First-principles data

PET-OMat-S (machine-learned potential) predicts that Al₄PtCo₅La₂ (No. 65) (remark: doubtful: the cell and its end members may not have kept one structure) has a formation energy referenced to the P6/mmm phases of LaPt₃Al₂ and LaCo₃Al₂ of -19.20 meV atom⁻¹. PET-OMat-S (machine-learned potential) predicts that Al₂Pt₂CoLa (No. 66) (remark: doubtful: the cell and its end members may not have kept one structure) has a formation energy referenced to the P6/mmm phases of LaPt₃Al₂ and LaCo₃Al₂ of -29.43 meV atom⁻¹. OFR2 gives Al₂PtCo₂La (No. 66) (remark: doubtful: the cell and its end members may not have kept one structure) a formation energy referenced to the P6/mmm phases of LaPt₃Al₂ and LaCo₃Al₂ of -25.36 meV atom⁻¹.